DFT results

Formula  Symmetry  System  expt.  Functional  Remark  Result
Au3Pt  P4/mmm  -  -  DFT (PBEsol)  -  resistivity times mean free path, ρλ (in the basal plane) 8.388 10⁻¹⁶ Ω m²; resistivity times mean free path, ρλ (along c) 10.52 10⁻¹⁶ Ω m²
MgTiN2  R-3m  -  -  WC  -  computed band gap 0.30 eV
BaMgS2  Pmmn  -  -  HSE06 hybrid DFT  -  computed band gap 3.23 eV
BInNP  P3m1  at p = 5 GPa  -  LAK  -  volume 13.8 Å³/atom
SeTeZn2  I-42d  -  -  HSE06 hybrid DFT  doubtful: it includes the strain energy of another functional's geometry  energy relative to the P3m1 structure -19.11 meV/atom
CuNa5Sb2  R-3m  -  -  GW (G0W0@PBE)  -  computed smallest direct gap 1.458 eV
FNiO2  C2221  -  -  HSE06 hybrid DFT  -  lowest optical phonon at the zone centre (negative if imaginary) 112.8 cm⁻¹
Cd2InNaSe4  I-42m  -  -  r2SCAN meta-GGA  -  hole mass (harmonic mean over directions) 0.388 m_e; highest zone-centre vibration of the computed cell 209.7 cm⁻¹
Pt3S2Se3Te  Cm  ε = -3% along [010], all other strain components zero  -  r2SCAN+rVV10  -  density of states within about 0.2 eV of the Fermi level 0.082 states/eV per atom; energy relative to the unstrained cell 11.08 meV/atom; uniaxial stress, positive in tension -5.639 GPa
IPtSr2  P21/m  -  -  PET-MAD-S 1.6 (machine-learned potential)  -  volume 32.6 Å³/atom
B4TiZr  Immm  -  -  MS2  doubtful: it includes the strain energy of another functional's geometry  energy of formation -1.01 eV/atom
Hf2RuZr  P4mm  -  -  PET-OMAD-S (machine-learned potential)  -  shear modulus (Hill average) 55.54 GPa; Young's modulus (Hill average) 144.2 GPa; elastic constant C11 220.0 GPa; elastic constant C12 75.22 GPa; elastic constant C13 84.04 GPa; elastic constant C33 155.9 GPa
GeS2  I-42d  at p = 4 GPa  GeS2 (amorphous, glass) at ambient pressure: optical gap = 3.2 eV (approximate)  r2SCAN meta-GGA  -  computed band gap 2.44 eV
Hf2Mo3Ta  Cmm2  -  -  r2SCAN+SOC  -  volume 17.8 Å³/atom
Te4WZr  R3m  -  -  TM  doubtful: it includes the strain energy of another functional's geometry  energy of formation -0.43 eV/atom
Cd4S3Se  I4/mmm  -  -  HSE06 hybrid DFT  -  computed smallest direct gap 1.753 eV
AuGe2InO6  R3  -  -  r2SCAN meta-GGA  -  energy of formation -1.20 eV/atom
Zn3TeN4  I-42m  -  -  DFT-LDA  without LO-TO splitting  top optical phonon 633 cm-1
AuAlS2  C2/c  -  -  PET-OMat-S (machine-learned potential)  -  volume 19.4 Å³/atom
TiVW  P4/nmm  -  -  MACE-MPA-0 (machine-learned potential)  -  volume 15.6 Å³/atom
GeSe5Sn4  R-3m  -  -  GAM  without LO-TO splitting  top optical phonon 141 cm-1
Li2SiN2  I4/mmm  on the lattice of Li2CN2  -  DFT-LDA  -  computed smallest direct gap 1.485 eV
CuNi2Pt  P4/mmm  -  -  WC  -  density of states within about 0.4 eV of the Fermi level 1.441 states/eV per atom; spin polarisation near the Fermi level -25.47 %; largest spin moment on one atom 0.450 μB
InPS3Se  P1  -  -  PBEsol+D3  -  computed band gap 2.02 eV